Calculated properties

Within optB88-vdW, the (100) surface of Sr2Pt2Al3 (space group C2/m) (14.6 Å film) is found to have a density of electronic states g(E) within roughly 0.2 eV on either side of the Fermi level of 0.517 states/eV per atom.
LaYAl2(110) (space group #123) (20.6 Å film) was studied in DFT-PBEsol, where its density of electronic states g(E) within roughly 0.2 eV on either side of the Fermi level equals 0.523 states/eV per atom.